| compound | symmetry | system | functional | remark | result |
|---|---|---|---|---|---|
| Sn6S2SeTe3 | C2/m | (0 1 0) surface, 12.9 Å film | HSE06 hybrid DFT | - | calculated minimum direct band gap 1.133 eV |
| In2GaAlAs4 | P-4m2 | antimony atom occupying an arsenic lattice site (next to 2 Ga and 2 In), 1 in 16 | HISS+SOC | - | calculated largest eigenvalue gap in the neighborhood of the Fermi level 1.241 eV; calculated ε(lowest unoccupied) − ε(highest occupied) 1.241 eV |
| Na2BiInSe4 | P2/m | - | PBEsol+D3(BJ) | - | calculated largest eigenvalue gap in the neighborhood of the Fermi level 0.615 eV; calculated ε(lowest unoccupied) − ε(highest occupied) 0.615 eV |
| Zr4FeCo3 | I4/mmm | - | DFT (PBEsol) | doubtful: it relaxed to a cell whose proportions differ from the given one's by over 8% | magnetic moment 0.30 μB/atom |